r2SCAN meta-GGA predicts that the Fe_Sb–Sb_Fe double antisite in Zr6FeSb2 [P-62m] (charge: 0) has an energy required to interchange two atoms on nearby lattice sites of 1.26 eV.
r2SCAN meta-GGA predicts that Si and Sr on each other's sites in SrSiO3 [P-1] (charge: 0) (remark: ends as another defect, in which an exchanged atom lies far from the site that it was given) has an energy required to interchange two atoms on nearby lattice sites of 4.49 eV.
r2SCAN meta-GGA predicts that Ca and Sn on each other's sites in CaSnO3 [R-3] (charge: 0) has an energy required to interchange two atoms on nearby lattice sites of 2.15 eV.
r2SCAN meta-GGA gives the B_Co–Co_B double antisite in TaCo2B [P21/c] (charge: 0) an energy required to interchange two atoms on nearby lattice sites of 3.14 eV.
r2SCAN meta-GGA predicts that the Cr_Ga–Ga_Cr double antisite in chromium gallium carbide [P63/mmc] (charge: 0) has an energy required to interchange two atoms on nearby lattice sites of 2.32 eV.
r2SCAN meta-GGA predicts that the As_Ni–Ni_As double antisite in SrNi5As3 [Cmcm] (charge: 0) has an energy required to interchange two atoms on nearby lattice sites of 2.60 eV.
r2SCAN+rVV10 gives the Cu_Hg–Hg_Cu double antisite in Cu2HgSnTe3S [Cm] (charge: 0) an energy required to interchange two atoms on nearby lattice sites of 0.14 eV.
r2SCAN meta-GGA gives the Ga_Ge–Ge_Ga double antisite in Sr3Ga3Ge2SbO14 [P321] (charge: 0) an energy required to interchange two atoms on nearby lattice sites of 0.80 eV.
r2SCAN+rVV10 gives N and O on each other's sites in C4H8N2O3 [P21/c] (charge: 0) an energy required to interchange two atoms on nearby lattice sites of 1.40 eV.
r2SCAN+U gives the B_Fe–Fe_B double antisite in Fe2BP3O12 [P63/m] (charge: 0) (remark: ends as another defect, in which an exchanged atom lies far from the site that it was given) an energy required to interchange two atoms on nearby lattice sites of 4.29 eV.
r2SCAN meta-GGA gives the B_In–In_B double antisite in Cu2InBS4 [I-4] (charge: 0) an energy required to interchange two atoms on nearby lattice sites of 0.93 eV.
r2SCAN meta-GGA gives a single Al ↔ Bi site swap in orthorhombic Al4Bi2O9 [No. 55] (charge: 0) an energy required to interchange two atoms on nearby lattice sites of 3.06 eV.